formula, symmetry, theory, result, lab value
orthorhombic SrPdSn2O6, Cmmm, r²SCAN+rVV10, ρ 6.75 g cm⁻³; energy relative to competing phases 43 meV/atom; E_coh 5.00 eV/atom, -
rhombohedral In4TeSe3, R3m, r²SCAN+rVV10, ρ 5.48 g cm⁻³; energy relative to competing phases 7 meV/atom; E_coh 3.23 eV/atom, -
triclinic Sr16AgZr7O32, P-1, r²SCAN0, ρ 5.22 g cm⁻³; energy relative to competing phases 46 meV/atom, -
BPH, P-3m1, DFT (r2SCAN), ρ 2.00 g cm⁻³; energy relative to competing phases 71 meV/atom; E_coh 4.23 eV/atom, -
monoclinic K2SnCl3F, Cc, DFT (r2SCAN), ρ 2.78 g cm⁻³; energy relative to competing phases 30 meV/atom; E_coh 3.42 eV/atom, -
orthorhombic Cr4AlB5, Amm2, DFT (r2SCAN), ρ 5.56 g cm⁻³; energy relative to competing phases 5 meV/atom; E_coh 5.24 eV/atom; N(EF) 0.28 per eV per atom, -
NaCo4Be2As2, P4/mmm, DFT (r2SCAN), ρ 6.15 g cm⁻³; energy relative to competing phases 110 meV/atom; E_coh 3.86 eV/atom; N(EF) 0.66 per eV per atom, -
trigonal Hg4CdTe5, P3m1, r²SCAN+rVV10, ρ 7.42 g cm⁻³; energy relative to competing phases 8 meV/atom; E_coh 1.91 eV/atom; N(EF) 0.00 per eV per atom, -
cubic OsSi, Pm-3m, DFT (r2SCAN), ρ 14.33 g cm⁻³; E_coh 6.70 eV/atom; N(EF) 0.131 per eV per atom, density = 13.98 g/cm³ (CsCl type)
rhombohedral Li14Pt5B10C10, R-3m, r²SCAN+D4, ρ 6.08 g cm⁻³; energy relative to competing phases 39 meV/atom; N(EF) 0.14 per eV per atom, -
rhombohedral Tl2ZrTeO6, R3, DFT (r2SCAN), ρ 6.53 g cm⁻³; energy relative to competing phases 22 meV/atom; E_coh 4.72 eV/atom, -
rhombohedral Cd3SnSF6, R3m, DFT (r2SCAN), ρ 5.96 g cm⁻³; energy relative to competing phases 68 meV/atom; E_coh 3.43 eV/atom, -
rhombohedral CoMn2Rh3O8, R-3m, DFT (r2SCAN), ρ 6.56 g cm⁻³; energy relative to competing phases 54 meV/atom; E_coh 4.91 eV/atom, -
rhombohedral Mg2Ga3IrO8, R-3m, DFT (r2SCAN), ρ 6.44 g cm⁻³; E_coh 5.09 eV/atom, -
Ti4AgGa7Al4, P4/mmm, DFT (r2SCAN), ρ 6.03 g cm⁻³; energy relative to competing phases 33 meV/atom; E_coh 3.87 eV/atom; N(EF) 0.38 per eV per atom, -
orthorhombic Cs2K2ZnAl3Si4, Cmm2, DFT (r2SCAN), ρ 2.93 g cm⁻³; E_coh 2.92 eV/atom; N(EF) 0.176 per eV per atom, -